Within r2SCAN + spin-orbit coupling, monoclinic Cu2CaSrH6 [C2/c, No. 15] is found to have a band gap Eg including spin-orbit coupling (r2SCAN) of 1.13 eV.

Within DFT-HSE06, trigonal GaLaBr [P-3m1, No. 164] is found to have a calculated band gap Eg of 0.00 eV.

Within DFT-r2SCAN, Mg3InGa3 [C2/m] is found to have an ε″ (interband, 0.5 eV) of 86, an ε″ (interband, 0.75 eV) of 51, an ε″ (interband, 1 eV) of 50, an ε″ (interband, 1.25 eV) of 48, an ε″ (interband, 1.5 eV) of 50 and an ε″ (interband, 2 eV) of 38.

Within DFT-r2SCAN, tetragonal Ta2AlO6 [P42/mnm, No. 136] is found to have a shear modulus of elasticity of 131 GPa, a tensile modulus of 336 GPa, a lateral contraction ratio ν of 0.28, a volumetric mass density of 8.36 g/cm3, a modulus of hydrostatic compression of 258 GPa and a universal anisotropy of 0.87.